Computed values

Task: estimate the HSE result for Al₂Ga₃InP₆ (space group #5).
Answer: a-axis length 12.39 angstrom, unit-cell parameter b 5.538 angstrom, unit cell dimension c 7.837 angstrom, theoretical density 3.672 g/cm³, mean nearest-neighbour (NN) spacing 2.380 angstrom and angle β between the conventional lattice vectors a and c 108.5 degrees

Task: estimate the SevenNet-l3i5 (machine-learned potential) result for a neutral Pd vacancy (site 1 of 5) in AuPd₁₄Nb (space group #123) (relative to the pure elements, supercell of 32 atoms).
Answer: formation energy 0.96 eV

Q: What does vdW-DF2 give for SrMoF6 (space group C2)?
A: The maximum site-projected spin moment is 1.674 Bohr magnetons.

Q: What does LDA give for Ti₃SiGe₂ (space group #194)?
A: The density of states within about 0.4 eV of the Fermi energy is 0.424 states/eV per atom.

Task: estimate the r²SCAN result for PdIr₂Cr (11-20) (space group #166) (8.0 Å thick layer).
Answer: work function φ 4.68 eV

Task: estimate the r²SCAN result for YbAgBi (space group P63mc) (remark: doubtful: the average over energy may be far from the value at the Fermi level itself, and can even change the other way).
Answer: density of states within about 0.4 eV of the Fermi energy 2.694 states/eV per atom

Q: What does HSE give for a substitutional Cu impurity at the Au site in Au₃Co₂Ti₃ (space group #189) (1 out of 9)?
A: The density of states within about 0.4 eV of the Fermi energy is 0.385 states/eV per atom.

Q: What does MACE-MPA-0 (machine-learned potential) give for Ga2AlAsTe3 (space group Cm)?
A: The compression modulus is 36 GPa.